IrFeYSi<sub>2</sub>(100) (I-4m2, tetragonal), 8.0 Å thick film
functional: r²SCAN
mean nearest-neighbor separation: 2.436 Å
distance between the top and bottom atomic planes of the slab: 6.457 Å
shortest interatomic distance: 2.260 Å

In<sub>2</sub>Pd(010) (Fddd, orthorhombic), 12.3 Å thick film
functional: r²SCAN
mean nearest-neighbor separation: 2.721 Å
distance between the top and bottom atomic planes of the slab: 11.47 Å
shortest interatomic distance: 2.616 Å

Sr4CaTe5 (I4/mmm), (110) surface, 13.1 Å film
functional: HSE06
mean nearest-neighbor separation: 3.253 Å
distance between the top and bottom atomic planes of the slab: 10.18 Å
shortest interatomic distance: 3.115 Å

ZrYB<sub>4</sub>(11-20) (P6/mmm, hexagonal), 4.8 Å thick film
functional: r²SCAN
mean nearest-neighbor separation: 2.030 Å
distance between the top and bottom atomic planes of the slab: 3.747 Å
shortest interatomic distance: 1.703 Å